DFT results

Q: What does r2SCAN+D3(BJ)-ATM give for Ga8Se5S3 [P3m1]?
A: The computed min. direct gap is 1.602 eV.